r2SCAN+rVV10 run on amorphous HfO2 with 6.7 OH per nm², reaction HfCl4 → HfCl3* + Cl*, 1.19 nm² cell (remark: one patch of a glass that a learned potential made) finished: d_Hf-O (new bond, product state) = 2.13 Å, d_Cl-Hf (new bond, product state) = 2.46 Å
DFT-LDA run on AlN (wurtzite), Sc content 33.3% of cation sites, (0001) film, equibiaxial strain +3%, one SQS realization (Al32Sc16N48), single polarization domain (remark: not checked against measurements; functionals disagree widely) finished: e33 piezoelectric coefficient = 4.47 C m⁻²
r2SCAN ΔSCF on r2SCAN+rVV10 geometries run on pristine TiN(100), C atom (bonded to H, 2 C and Zr; one of 5 alike) of intact adsorbed ZrCp(NMe2)3, 0.86 nm⁻² coverage (remark: not checked against measurements) finished: initial-state part of the C 1s shift (relative to C bonded to H, 2 C and Zr in gaseous ZrCp(NMe2)3, after adding the adsorbate-free surface's work function) = 0.19 eV
RPBE ΔSCF on r2SCAN+rVV10 geometries run on bare RuAl(110), surface Ru atom (bonded to H, 6 Al and 4 Ru; level with the adsorbate-free surface's top heavy atom; one of 2 alike) beside reacted HF (split into F (on Al and Ru) and H (on Ru)), coverage 1.00 per nm² (remark: its lab check passed, but had no case like this; other products may be lower) finished: ΔEB(Ru 3d5/2) relative to the substrate line = -0.05 eV
optB88-vdW//rev-vdW-DF2 run on the reaction MoO(CH3)* → MoO* + CH3* on Mo(110) (remark: this method puts whole depositions too far uphill) finished: ΔrE for separately adsorbed species = 0.09 eV
ωB97M-V/SMD//B3LYP-D4 run on splitting of the silicon–hydrogen bond of SiH(GeH3)2–H (a cluster mimicking SiGe) by the HF2⁻ anion in water, 3 added explicit waters, c(etchant) = 1 mol/L, along the associative path (remark: this method missed its lab check) finished: Gibbs free energy barrier at 25 °C (largest rise from the reactants or any preceding minimum) = 79.8 kJ mol⁻¹, log₁₀(k_TST/s⁻¹) per bond (25 °C, [etchant] = 1 M) = -1.2, log10 of the bimolecular Eyring rate constant per bond (L mol⁻¹ s⁻¹, 25 °C, dilute limit) = -1.2
r2SCAN with semicore states run on amorphous InGaZnO4 of low density (5.53 g/cm³), O atom (bonded to 1 In, 1 Ga and 2 Zn at 1.91 to 2.41 Å), defect-free, quenched sample 6 (remark: such values missed their lab check; a learned potential made the glass) finished: ¹⁷O quadrupole coupling constant (C_Q) = 2.73 MHz
PBE0-D3(BJ) on r2SCAN+rVV10 geometries run on Si4O5N2 (amorphous), reaction Si-O + NH3 → Si-NH2 + H-O of one molecule with one Si-O bond, one representative site, d(Si–O) = 1.62 Å, ∠Si–O–Si = 124°, attacked Si bound to 3 O + 1 N, leaving O to 2 Si (remark: barely checked against measurements; a learned potential made the glass; probably about 0.2 eV too low, to judge by coupled cluster on molecules; the attacked bond doesn't fully break) finished: barrier height ΔE‡ relative to the infinitely separated molecule and glass = 2.24 eV, Ea (from the molecule's lowest state next to the bond) = 2.50 eV
PBEsol ΔSCF on r2SCAN+rVV10 geometries run on α-cristobalite SiO2(101) with 4.9 single silanols per nm², Si atom (in C5H13O2Si; bonded to 2 O and C, and to O of the surface) of the adsorbed product of the step O-H* + Si(nPr)(OMe)3 → O-Si(nPr)(OMe)2* + MeOH, coverage 0.61 per nm² (remark: its lab check passed, but had no case like this; the product may have lower forms) finished: Si 2p3/2 BE (vs. E_vac of the adsorbate-free surface, one-point calibration to experiment) = 107.80 eV, ΔEB(Si 2p3/2) relative to the substrate line = -0.61 eV
rev-vdW-DF2 run on hfac* + CH3CH2OH* → Hhfac* + CH3CH2O* on Ir(111), Hhfac: hexafluoroacetylacetone (enol), hfac: hexafluoroacetylacetonate (remark: not checked against measurements) finished: ΔrE for separately adsorbed species = 0.07 eV
r2SCAN+rVV10 run on clean Si0.5Ge0.5(100)-p(2×2) with buckled dimers, reaction Ge2H6 → GeH2* + H* + GeH3* (in which further bonds part too), surface cell area 1.22 nm² (remark: this method missed its lab check on barriers; a lower path may exist; one random arrangement of the alloy) finished: barrier height measured from the adsorbed state = 0.65 eV, energy of the transition state with respect to the separated reactants = -0.06 eV
GGA-PBEsol run on clean Si(001)-2×1, band of the rock of PH2 bonded to Ge (one mode per cell) at the reacting site after the step PH3(g) → PH2* + H* (at the two atoms of one dimer (bare Ge and bare Ge)), 2.4 nm² cell (remark: not checked against measurements; the product may have lower forms) finished: surface-normal component of the infrared intensity per cell = 2.2 km/mol
r2SCAN+rVV10 run on short-circuited Mo(110)/wurtzite AlN(0001)/Mo(110) capacitor, 6 cation planes thick, bcc Mo strained to fit the film, abrupt single-domain model, at the interface that the polarization points toward (remark: not checked against measurements) finished: distance between the film's outermost cation plane and the first electrode plane = 2.58 Å, out-of-plane buckling of the electrode's atomic layer adjacent to the film = 0.13 Å, areal charge density σ of the nearer electrode half from Bader analysis = -3.93 e/nm², average Bader charge of the film's outermost N atoms = -2.39 e, maximum N–cation rumpling at the film's termination (positive for N outward) = -0.61 Å
r²SCAN run on amorphous multicomponent oxide with In, Ga and Zn cations in a mole ratio of 1:3:6, O atom (bonded to 1 In, 1 Ga and 2 Zn; 2.54 Å from the defect) at interstitial H (charge -1; as H on metal; nearest metals Ga at 1.6 Å, Ga at 2.3 Å, Zn at 2.6 Å, Zn at 3.1 Å and Zn at 3.3 Å) (remark: not checked against measurements; a learned potential made the glass; usually not the lowest form at this charge; without the cell's charged background, about 0.2 eV higher per unit of positive charge; with the core hole its sign may differ) finished: initial-state O 1s core-level binding energy shift relative to the O average in the defect-free film = 0.52 eV, initial-state chemical shift of the O 1s XPS binding energy from the same atom's defect-free value = -0.04 eV
harmonic transition-state theory on RPBE//rev-vdW-DF2 run on *SiH3Cl → *SiH3 + *Cl on CoSi2(111) (Si-terminated) finished: 300 °C reverse rate constant per site at unit coverages, log10(k/s⁻¹) = 0.4, log10 of the fraction of gas-phase collisions with the surface that lead to reaction at 300 °C = -13.2
r²SCAN run on monoclinic (P21/c) ZrO2 where Y occupies 12.5% of the cation sites and F occupies 6.25% of the anion sites, zero external stress, random alloy modelled by one Zr28Y4O60F4 SQS (remark: not checked against measurements) finished: ΔE relative to the polar Pca2_1 phase = -42.6 meV per formula unit
rev-vdW-DF2 run on adsorbate cyclo[CH(CH2CH3)CH2CH2CH2CH2] on a CoAl(110) slab with Al and Co both in the terminating layer finished: ΔZPE of adsorption = -0.07 eV, net adsorbate charge (Bader partitioning of the electron density) = -0.07 e, ΔΦ upon adsorption (1 adsorbate per 0.91 nm²) = -0.79 eV, maximum harmonic vibrational wavenumber of the adsorbate = 3006 cm⁻¹
DD-PBE0 on HSE06 geometries run on α-Al2O3 (space group R-3c), Mg on Al's site, charge 0, spin 1/2, about C1 symmetry, nucleus: Mg with 6 O at 1.90 to 2.34 Å, part of the defect, 2.34 Å from the atom with the most spin (remark: the isotropic part lacks core polarization) finished: isotropic part of the ²⁵Mg hyperfine tensor = 2.42 MHz, anisotropic ²⁵Mg hyperfine coupling constant b (A∥ = a + 2b) = -0.44 MHz
RPBE run on BN (space group F-43m), in tension along [111], other stresses relaxed finished: true stress σ at a tensile strain of 10% = 52.0 GPa, true stress σ at a tensile strain of 10.6% = 51.0 GPa, true stress σ at a tensile strain of 11.2% = 49.2 GPa, true stress σ at a tensile strain of 12.5% = 34.8 GPa
PBEsol ΔSCF on r2SCAN geometries run on AsGa, O in an interstitial position, charge -2, atom: As with 4 Ga at 2.42 to 2.45 Å and 1 O at 2.97 Å, 3.0 Å from the defect (remark: such values missed their lab check; one k-point can split like atoms by about 0.3 eV) finished: As 3d BE shift vs. pristine crystal = -0.64 eV
HSE06 on r2SCAN geometries run on amorphous indium zinc oxide with an atomic In:Zn ratio of 5:1, O atom (bonded to 4 In; 2.84 Å from the defect) at interstitial H (charge +1; as a hydroxyl; nearest metals Zn at 2.6 Å, In at 2.7 Å, Zn at 2.8 Å, In at 2.9 Å and In at 3.2 Å) (remark: such values missed their lab check; a learned potential made the glass) finished: ¹⁷O quadrupole coupling constant (C_Q) = -2.37 MHz
r²SCAN run on amorphous multicomponent oxide with In, Ga and Zn cations in a mole ratio of 2:1:3, O atom (bonded to 2 In, 1 Ga and 1 Zn; 3.65 Å from the defect) at interstitial H (charge -1; as a hydroxyl; nearest metals Ga at 2.4 Å, Zn at 2.5 Å, Zn at 2.5 Å, In at 2.5 Å and Zn at 2.6 Å) (remark: such values missed their lab check; a learned potential made the glass; it may ionize in a larger cell; metals trap two of the electrons, and in HSE06 such forms are almost never as stable as charge +1; includes a lasting rearrangement of the glass) finished: ¹⁷O quadrupole coupling constant (C_Q) = 2.73 MHz, ηQ = 0.86
rev-vdW-DF2 run on SiFI–NiSi(010) adsorption system (nickel/silicon surface termination, Miller indices in the b < a < c setting) (remark: some starts fell apart, so it may be short-lived) finished: net adsorbate charge (Bader partitioning of the electron density) = -0.19 e, ΔΦ upon adsorption (1 adsorbate per 1.16 nm²) = 0.03 eV, maximum harmonic vibrational wavenumber of the adsorbate = 824 cm⁻¹
PBEsol + dilute-defect thermodynamics run on Al3Ta (space group I4/mmm), Ta_Al antisite paired with an Al interstitial, energetically most favorable configuration among those sampled, TiAl3 prototype, Strukturbericht D0_22 (remark: not checked against measurements) finished: effective formation energy at 300 °C in the stoichiometric crystal = 5.84 eV, effective defect formation energy E_f,eff from the local Arrhenius slope of concentration at 300 °C, off-stoichiometric with 0.2 at.% excess Al = 7.13 eV, effective defect formation energy E_f,eff from the local Arrhenius slope of concentration at 300 °C, off-stoichiometric with 0.2 at.% excess Ta = 4.87 eV
scalar-relativistic CCSD(T) run on free pair of neutral silicon and silver atoms, head-on impact, CM-frame energies, lowest electronic state obtained (remark: not checked against measurements) finished: distance of closest approach r0 at E = 1 eV = 1.789 Å, distance of closest approach r0 at E = 3 eV = 1.683 Å, distance of closest approach r0 at E = 10 eV = 1.487 Å, distance of closest approach r0 at E = 30 eV = 1.258 Å, distance of closest approach r0 at E = 100 eV = 1.004 Å, distance of closest approach r0 at E = 1000 eV = 0.535 Å
rev-vdW-DF2 run on CCHCHCHCCHC/Ru(10-11) finished: net adsorbate charge (Bader partitioning of the electron density) = -1.45 e, ΔΦ upon adsorption (1 adsorbate per 0.93 nm²) = -0.74 eV, maximum harmonic vibrational wavenumber of the adsorbate = 3058 cm⁻¹
r²SCAN run on O at an interstitial site in amorphous Ga-Zn oxide (Ga:Zn = 5:1 at. ratio), at a site where it rests at charge 0 as a peroxide ion, with O bonded to Ga at 1.87 Å, and O bonded to Ga at 1.87 Å, Ga at 2.11 Å, Fermi level at the conduction band minimum, against ½O2 (remark: a learned potential made the glass; not checked against measurements, and a related check on crystals missed; one site in one model; includes a lasting rearrangement of the glass) finished: formation energy in charge state -2 = -2.23 eV
PBEsol + Landauer transport run on fcc Cu(111) / D513 Pd2Al3(11-20) junction, bottom layer named first, 20:3 surface-cell coincidence, residual strain ≤ 1.1%, close-packed rows at 13° to those of the preceding crystal (remark: the same calculation in r2SCAN missed its lab check on sharp joins of pure metals; an idealized interface) finished: RA product = 0.663 fΩ m², mean probability of electron backscattering into the lower Cu for incidence from that side = 54.9 %, average electron reflection probability on incidence from the upper Pd2Al3 = 11.2 %, Landauer conductance per unit area = 0.4989 ×10¹⁵ S/m²
PBEsol on rescaled r2SCAN geometries (VASP) run on AlN (space group F-43m), N-site Sn at the (111) ISF, charge state -1 (remark: not checked against measurements; uncertain by about 0.02 eV from the potential step across the fault) finished: dopant segregation energy at the site closest to the fault plane, taken from the side of the polar fault with the lower dopant energy, negative values meaning segregation is favored = 0.592 eV, minimum segregation energy over sites near the planar fault, for the side of the polar fault on which the defect has the lower energy, negative if bound to the fault = 0.171 eV
r²SCAN run on amorphous indium zinc oxide with an atomic In:Zn ratio of 1:3, Zn atom (bonded to 4 O; 2.82 Å from the defect) at interstitial H (charge -1; as H on metal; nearest metals Zn at 1.7 Å, In at 1.9 Å, Zn at 2.6 Å, Zn at 2.8 Å and Zn at 3.2 Å) (remark: such values missed their lab check; a learned potential made the glass; usually not the lowest form at this charge) finished: ⁶⁷Zn C_Q = 25.1 MHz, ηQ = 0.45
r²SCAN run on amorphous In-Ga-Zn oxide (In:Ga:Zn = 5:1:3), In atom (neighbours O at 2.15, 2.25, 2.31, 2.38 and 2.43 Å; H at 1.85 Å; nearest metal Zn at 2.90 Å; 1.74 Å from the defect) at an O vacancy holding one H (charge -1; as H on metal; the missing O was bonded to 3 In and 1 Zn; nearest metals In at 1.7 Å, Zn at 2.1 Å, In at 2.5 Å, In at 2.6 Å and In at 3.4 Å) (remark: such values missed their lab check, which had only other elements; a learned potential made the glass; it may ionize in a larger cell; metals trap two of the electrons, and in HSE06 such forms are almost never as stable as charge +1) finished: ¹¹⁵In quadrupolar coupling constant C_Q = 267 MHz, ηQ = 0.47
CCSD(T)//ωB97X-D3(BJ) run on gaseous SbO(OH), name: hydroxooxoantimony (remark: not checked against measurements) finished: vertical ionization energy = 10.24 eV, adiabatic ionization energy = 9.90 eV, VEA = 1.01 eV, adiabatic electron affinity EA_ad = 1.27 eV, first VDE of the corresponding monoanion = 1.32 eV